gaseous AsH(SiH3)⁺, singlet, rearranged, cation of: hydrido(silyl)arsenic by ωB97X-D3(BJ) => d_min(As–H) 1.513 angstrom, As–Si distance 2.272 angstrom